When an O atom (bonded to 1 In and 3 Zn; 2.66 Å from the defect) at an O vacancy holding one H (charge -1; as H on metal; the missing O was bonded to 1 In, 1 Ga and 1 Zn; nearest metals In at 1.7 Å, Ga at 1.8 Å, Zn at 2.1 Å, Zn at 2.8 Å and Ga at 3.1 Å) in amorphous InGaZnO4 cooled from the melt at 3 K/ps is calculated with LAK on r2SCAN geometries (remark: such values missed their lab check; a learned potential made the glass; metals trap two of the electrons, and in HSE06 such forms are almost never as stable as charge +1), the quadrupole coupling C_Q of ¹⁷O is -2.69 MHz.